RPBE//r²SCAN+rVV10 predicts that the removal of one surface atom as RhF3(g) on F adsorbed on clean Rh(111), coverage 24.1 nm⁻² (0.75 nm² cell) (remark: not checked against measurements; a rebuilt layer, which a real surface needn't reach; an upper bound; r2SCAN+rVV10's magnetism here may be an artefact) has a removal energy at the easiest site found, with any ligands taken from the surface of 2.20 eV. RPBE//r²SCAN+rVV10 gives the removal of one surface atom as GeO(g) on 0.8 O per nm² adsorbed on fully Cl-capped Ge(111) (one Cl on every topmost Ge) (1.25 nm² cell) (remark: not checked against measurements; a rebuilt layer, which a real surface needn't reach; an upper bound) a removal energy at the easiest site found, with any ligands taken from the surface of 1.74 eV. HSE06//r²SCAN+rVV10 gives the removal of one surface atom as SiH4(g) on clean Si₀.₅Ge₀.₅(100)-p(2×2) with asymmetric dimers after uptake of 9.8 H/nm² (1.23 nm² cell) (remark: not checked against measurements; a rebuilt layer, which a real surface needn't reach; an upper bound; one random arrangement of the alloy) a removal energy at the easiest site found, with any ligands taken from the surface of 3.18 eV. rev-vdW-DF2//r²SCAN+rVV10 gives the removal of one surface atom as GaCl3(g) on GaN(101̄0) + 4.1 Cl/nm² (adsorbed on the bare surface) (0.99 nm² cell) (remark: not checked against measurements; an upper bound) a removal energy at the easiest site found, with any ligands taken from the surface of 5.47 eV. RPBE//r²SCAN+rVV10 predicts that the removal of one surface atom as SiCl(g) on H-saturated 4H-SiC(0001̄) (one H on each topmost C) after 1.0 HCl/nm² of adsorption (0.98 nm² cell) (remark: not checked against measurements; a rebuilt layer, which a real surface needn't reach; an upper bound; on the hexagonally stacked one of this polytype's two terraces) has a removal energy at the easiest site found, with any ligands taken from the surface of 7.96 eV. RPBE//r²SCAN+rVV10 predicts that the removal of one surface atom as NH3(g) on β-Si3N4(0001) with 6.0 OH and 6.0 NH per nm², after adsorbing 2.7 HF per nm² (1.50 nm² cell) (remark: not checked against measurements; a rebuilt layer, which a real surface needn't reach; an upper bound; the starting surface has a lower form) has a removal energy at the easiest site found, with any ligands taken from the surface of 0.25 eV. r²SCAN+rVV10 gives the removal of one surface atom as InI(g) on InP(110) + 10.9 I/nm² (adsorbed on the bare surface) (1.47 nm² cell) (remark: not checked against measurements; a rebuilt layer, which a real surface needn't reach; an upper bound) a removal energy at the easiest site found, with any ligands taken from the surface of 2.40 eV.